First-principles data

crystal, space group, method, remark, result
FeAs4, C2221, DFT-r2SCAN, -, maximum longitudinal piezoelectric coefficient e_33* 0.03 C/m2; piezoelectric coefficient d_33 maximized over crystal orientation 0.7 pC/N; maximum shear piezoelectric response d_shear 3.7 pC/N; magnitude of d_h 0.0 pC/N; highest longitudinal piezoelectric coefficient g 2.4 mV m/N; maximum thickness-mode electromechanical coupling coefficient k_t² 0.0 %
B20 ruthenium monosilicide, -, r2SCAN with spin–orbit coupling, "The undoped crystal's own electrons and holes change the coefficient by 10 μV/K or more up to 10¹⁹ per cm³ at 300 K, up to 10²¹ at 600 K and up to 10²¹ at 900 K, and the second set's often at heavier doping and lower temperature too. Those values, of which some even have their sign reversed, hang on the gap, and on giving electrons and holes the same relaxation time. HSE06 gives these bands a gap of 0.64 eV", "thermopower S (undoped, T = 300 K) -116 uV/K; thermopower S (undoped, T = 600 K) -68 uV/K; thermopower S (undoped, T = 900 K) -35 uV/K"